DFT results

Q: What does PBEsol give for In₄BiSb₂Se (I4̄2m, no. 121)?
A: The polycrystalline shear wave velocity is 1.336 km/s and the Debye characteristic temperature from elastic data is 136.9 K.